Calculated properties

## In5NP4 (Cm), neutral In vacancy (site 2 of 5), 30-atom cell, from the pure elements
LDA results
remark: doubtful: it includes the strain energy of another functional's geometry
formation energy: 4.16 eV

## Sc5Te2 (Cmcm), neutral Te vacancy (site 1 of 2), 28-atom cell, Sc-rich
r2SCAN results
formation energy: 1.34 eV

## MgSiO₃ (Imm2), neutral Mg-on-Si antisite defect (site 1 of 2), 30-atom cell, from the pure elements
HSE06 results
remark: doubtful: it includes the strain energy of another functional's geometry
formation energy: 6.64 eV

## Fe₃C (P6₃22), neutral O at an interstitial site, 24-atom cell, from the pure elements
MS-B86bl results
remark: doubtful: it includes the strain energy of another functional's geometry
formation energy: -0.23 eV